[r²SCAN] oxygen vacancy, amorphous InGaZnO₄, 270 K/ps cooling, O–(1 Ga, 3 Zn) sites, mean value (remark: a learned potential made the glass; not checked against measurements): energy relative to the mean O site, charge state +2 = -0.15 eV
[r²SCAN] an O vacancy in amorphous In-Ga oxide (In:Ga = 1:2), mean over O sites bonded to 3 In + 1 Ga (remark: a learned potential made the glass; not checked against measurements): energy relative to the mean O site, charge state +2 = -0.20 eV
[r²SCAN] oxygen vacancy in amorphous In–Ga–Zn–O (In:Ga:Zn = 2:1:1), O–(3 In, 1 Ga) sites, mean value (remark: a learned potential made the glass; not checked against measurements): energy relative to the mean O site, charge state +2 = -0.08 eV
[r²SCAN] interstitial H in amorphous In-Ga-Zn oxide (In:Ga:Zn = 5:1:3), mean over O sites bonded to 2 In + 2 Zn (remark: a learned potential made the glass; not checked against measurements): energy relative to the mean O site, charge state +1 = -0.01 eV
[r²SCAN] oxygen vacancy in amorphous In–Ga–Zn–O (In:Ga:Zn = 1:1:4), mean value for oxygen positions surrounded by 1 In, 1 Ga and 1 Zn (remark: a learned potential made the glass; not checked against measurements): energy relative to the mean O site, charge state +2 = -0.05 eV
[r²SCAN] interstitial H in amorphous In-Ga-Zn oxide (In:Ga:Zn = 5:1:6), mean over O sites bonded to 2 In + 1 Ga (remark: a learned potential made the glass; not checked against measurements): energy relative to the mean O site, charge state +1 = -0.02 eV
[r²SCAN] hydrogen interstitial defect in amorphous In-Ga-Zn oxide of metal composition In:Ga:Zn = 1:2:1, mean value for oxygen positions surrounded by 1 In, 1 Ga and 1 Zn (remark: a learned potential made the glass; not checked against measurements): energy relative to the mean O site, charge state +1 = -0.21 eV
[r²SCAN] oxygen vacancy in amorphous In–Ga–Zn–O (In:Ga:Zn = 2:3:1), O–(2 In, 2 Ga) sites, mean value (remark: a learned potential made the glass; not checked against measurements): energy relative to the mean O site, charge state +2 = 0.05 eV
[r²SCAN] hydrogen interstitial defect in amorphous In-Ga-Zn oxide of metal composition In:Ga:Zn = 4:1:1, O–(2 In, 2 Zn) sites, mean value (remark: a learned potential made the glass; not checked against measurements): energy relative to the mean O site, charge state +1 = -0.09 eV
[r²SCAN] oxygen vacancy in amorphous In–Ga–Zn–O (In:Ga:Zn = 1:4:1), O–(1 Ga, 2 Zn) sites, mean value (remark: a learned potential made the glass; not checked against measurements): energy relative to the mean O site, charge state +2 = -0.19 eV
[r²SCAN] H_i in a-Ga-Zn-O (Ga:Zn = 2:1), averaged over O sites coordinated by 3 Ga (remark: a learned potential made the glass; not checked against measurements): energy relative to the mean O site, charge state +1 = 0.16 eV
[r²SCAN] a-In₂O₃ with interstitial H, averaged over O sites coordinated by 3 In (remark: a learned potential made the glass; not checked against measurements): energy relative to the mean O site, charge state +1 = -0.30 eV